| crystal | space group | case | method | remark | result |
|---|---|---|---|---|---|
| alpha-Al2O3 | R-3c, No. 167 | Mg–Cu defect pair (Mg_Al–Cu_i), charge +1, spin 1/2, about C1 symmetry, nucleus: Mg with 6 O at 1.91 to 2.08 Å and 1 Cu at 2.20 Å, part of the defect, 2.2 Å from the atom with the most spin | HSE06 hybrid DFT | the isotropic part lacks core polarization | ²⁵Mg principal hyperfine coupling constant of smallest magnitude 0.91 MHz; magnesium-25 hyperfine interaction along the principal axis of second-strongest coupling 1.54 MHz; largest-magnitude ²⁵Mg A-tensor eigenvalue 1.66 MHz |
| α-GaN | - | Ir-on-Ga substitution (Ir_Ga), charge 0, spin 1, about Cs symmetry, nucleus: Ga with 4 N at 1.94 to 1.97 Å, 3.26 Å from the atom with the most spin | HSE06 hybrid DFT | the isotropic part lacks core polarization | ⁶⁹Ga isotropic hyperfine coupling 17.3 MHz; dipolar hyperfine coupling T(⁶⁹Ga) (A∥ = A_iso + 2T) 1.08 MHz |
| glassy HfAl2O5 | - | reaction Hf-O + NH3 → Hf-NH2 + H-O of one molecule with one Hf-O bond, local geometry of one 1.95 Å bond selected for an energetically low transition state: target Hf linked to 6 O, outgoing O to 1 Al and 1 Hf at 161° relative to the reacting bond | r2SCAN+rVV10 | barely checked against measurements; a learned potential made the glass; other bonds change too; probably about 0.2 eV too low, to judge by coupled cluster on molecules; the search is unsure in glasses with a metal; the attacked bond doesn't fully break; includes a lasting rearrangement of the glass | transition state energy E_TS (referenced to the free gas and pristine glass) 0.77 eV |
| diamond-cubic Ge | - | substitutional Cd (Cd_Ge), most favourable atomic arrangement for each defect charge | HSE06 hybrid DFT | a charge isn't stable at this strain | thermodynamic transition level 0/-1 above the valence band edge for +2% biaxial strain on (001), in the most stable defect orientation -0.107 eV; (0/-1) charge transition level above the VBM at -1% strain under uniaxial stress along [110], most favorable defect orientation -0.004 eV |
| NiSi | Pnma, No. 62 | Mg randomly substituted for Si, defect-to-lattice-site ratio 12.0:100, corresponding to 24% of the silicon positions | DFT (PBEsol) | a cell changed shape, which a film might not allow | density of states at the Fermi level 0.32 states/(eV atom) |
| wurtzite ZnO | P63mc | N on O's site next to a vacancy of Zn, net spin 1 μB at charge 0 and 2 μB at charge -1, in a metastable form at charge 0 | DD-r2SCAN | one charge is never the lowest (negative U); may be a broken-symmetry spin state | acceptor ionization energy (0/-) 1.24 eV; E_c − ε(0/-) 2.11 eV |
| Zn2SnO4 (P4122) with Ti on 25% of the Sn sites (3.1×10²¹ cm⁻³) | - | periodic array of neutral dopants, at the undoped r2SCAN lattice, no spin-orbit coupling | HSE06 on r2SCAN geometries | not checked against measurements | mean energy of the lowest Ti d level in the conduction band above the valence band edge 4.96 eV; lower edge of the lowest Ti d band in the conduction band relative to the VBM 4.62 eV; lowest CB-resonant Ti d band top above the valence-band top 5.34 eV; occupation of the lowest Ti d level in the conduction band 0.0 %; Ti contribution to the lowest Ti d level in the conduction band 81 % |
| bare hexagonal La2O3(0001) | - | surface O atom (bonded to N of the adsorbate; 2.7 Å above the adsorbate-free surface's top heavy atom) beside reacted NF3 (split into NO (with O from the slab, on La and O) and 3 × F (on La)), coverage 0.83 per nm² | HSE06 ΔSCF on r2SCAN+rVV10 geometries | its lab check passed, but had no case like this; other products may be lower; a little less sure, as it converged slowly | E_B(O 1s) (adsorbate-free surface E_vac = 0, calibrated to one experimental line) 537.81 eV |
| bare Ta(110) | - | ordered monolayer of the phosphonic acid C7H9O3P (R-PO(OH)2 → RPO3H* + ½ H2, R = benzyl), 4.35 molecules per nm², 2 per cell | rev-vdW-DF2 | not checked against measurements | ΔE_rxn per molecule (vs uncoated surface + gas, negative if favourable) -3.41 eV; SAM formation energy per area vs the unfunctionalized surface and gas-phase precursor (favorable when negative) -14.8 eV/nm²; Φ_bare 4.98 eV |
| c-BN | - | Cr-on-B substitution (Cr_B), spin state with total moment 2 μB for defect charge +1 and 3 μB for defect charge 0 | HISS | - | mass-weighted displacement ΔQ between charge states +1 and 0 1.02 amu^½ Å; largest single-atom relaxation between charge states +1 and 0 0.11 angstrom |
| CoCl2(10-14) slab with one more CoCl2 unit | - | reaction Co(NMe3)* + NMe3(g) → Co(NMe3)2* at the added Co atom (originally bonded to 4 Cl), 1.49 nm² supercell | ωB97M-V//r2SCAN+rVV10 | not checked against measurements | ΔE_uptake of the ligand -0.69 eV |
| LaCl3(10-10) | - | reaction La(N2H4)2* + 3 Cl* → La vacancy + LaCl3(N2H4)2(g) at a top La atom (originally bonded to 8 Cl), 1.96 nm² supercell | RPBE//r2SCAN+rVV10 | not checked against measurements; a state may be metastable | desorption energy of the volatile etch product 1.39 eV |
| thermal ALD of TiSi2 on Si-terminated C49-TiSi2(021) (axes a < c < b) from Ti(N(CH3)2)3Cp, then SiH2I2 | - | doses: 10 Pa for 2 s then 100 Pa for 10 s, with 5 s purges | a mean-field microkinetic model on rev-vdW-DF2 (worse than guessing on published processes) | this model missed its lab check; the model has no sink for the precursor's carbon, so any that stays limits growth; some by-products' volatility is assumed; no growth of TiSi2, with solid Si3N4 favoured; that may be false, as this functional puts deposition too far uphill | net Si atom uptake per ALD cycle at 100 °C 0.00 atoms/nm²; net Ti atom uptake per ALD cycle at 100 °C 0.00 atoms/nm²; net Si atom uptake per ALD cycle at 200 °C 0.00 atoms/nm²; net Ti atom uptake per ALD cycle at 200 °C 0.00 atoms/nm² |
| transition state of the gas-phase protolysis Ni(CH2CHCH2)Cp + CH3C(O)OH → Ni(CH3C(O)O)Cp + CH3CHCH2 | - | along the singlet reaction coordinate | ωB97X-D3(BJ) | spin-contaminated | breaking Ni–C bond length 2.04 angstrom; Ni-C Mayer bond order (breaking bond) 0.86; breaking H–O bond length 1.22 angstrom; H-O Mayer bond order (breaking bond) 0.44; Ni-O distance (forming bond) 1.97 angstrom; Mayer bond index for the forming Ni-O bond 0.44 |
| aqueous SiH2(GeH3)-GeH3 + F⁻ reaction (Si–Ge cleavage, SiGe cluster model) | - | cluster-continuum, 1 added explicit waters, etchant at 1 M, addition–elimination via an adduct | r2SCAN-D4/SMD//B3LYP-D4 | this method missed its lab check; with so few waters the barrier may be far off; ωB97M-V's barriers for Ge and SiGe are far above those from measured etch rates | maximum Gibbs energy rise from the reactants or any minimum to a later transition state at 25 °C 34.8 kJ/mol; log10 of the pseudo-first-order Eyring rate constant per bond in s⁻¹ at 25 °C and 1 mol/L etchant 6.7 |
| adsorbate-free NiO(100) | - | reaction Ni* + 2 HCl(g) + 2 CO(g) → Ni vacancy holding 2 H + NiCl2(CO)2(g) at a top Ni atom (originally bonded to 5 O), 1.38 nm² supercell | r2SCAN+rVV10 | not checked against measurements | energy change of the overall reaction per etched atom -1.35 eV |